{"compound": "intermetallic MnCoNi", "space_group": "P3m1, No. 156", "system": "+1.5% biaxial strain in the (0001) plane", "method": "DFT (PBEsol)", "average DOS within approximately ±0.2 eV of the Fermi level [states/eV per atom]": 1.501, "average vF [10⁵ m/s]": 2.576, "spin polarisation near the Fermi level [%]": 3.51, "maximum local spin moment [μ_B]": 0.881, "avg. in-plane stress (+ = tension) [GPa]": 8.041}
{"compound": "iron telluride FeTe", "system": "two-dimensional crystal", "method": "WC", "maximum local spin moment [μ_B]": 2.343}
{"compound": "petedunnite (CaZnSi2O6)", "space_group": "C2/c", "method": "DFT (r2SCAN)", "remark": "without LO-TO splitting", "highest optical phonon frequency at Γ [cm^-1]": 1051}
{"compound": "Hf2S3Se", "space_group": "P3m1", "method": "LDA (VWN)", "computed direct gap Eg,dir [eV]": 1.210}
{"compound": "BaNiWSnO6", "space_group": "F-43m", "method": "DFT (PBEsol)", "remark": "doubtful", "reciprocal of the direction-averaged inverse hole effective mass [m_0]": 0.735}
{"compound": "lithium cobalt fluoride Li4CoF7", "space_group": "F-43m, No. 216", "system": "-0.75% biaxial strain in the (001) plane", "method": "DFT (PBE)", "remark": "doubtful: the cells may differ in a second way, such as a distortion that only some of them made, so their differences needn't come from the stated change", "average DOS within approximately ±0.4 eV of the Fermi level [states/eV per atom]": 0.308, "spin polarisation near the Fermi level [%]": -95.95, "E(ε) − E(0) [meV/atom]": -1.608, "avg. in-plane stress (+ = tension) [GPa]": -0.283}
{"compound": "ordered CuIn0.5Al0.5O2", "space_group": "R-3m, No. 166", "system": "+3% uniaxial strain along [0001]", "method": "DFT (PBEsol)", "a [Å]": 3.028, "length of lattice vector c [Å]": 35.60, "crystal density [g/cm3]": 5.867, "average distance from each atom to its closest neighbor [Å]": 1.923, "minimum first-shell coordination distance d_min of Cu [Å]": 1.872, "maximum first-shell bond length around copper [Å]": 1.883}
{"compound": "RuCu9Al2", "space_group": "P-3m1", "system": "at 5 GPa", "method": "DFT (r2SCAN)", "relative volume variation [%]": -2.794}